formula	symmetry	method	density of states N(E) averaged over approximately EF ± 0.4 eV [states/eV per atom]
TiNbCu	P4/nmm, tetragonal	AM05	0.844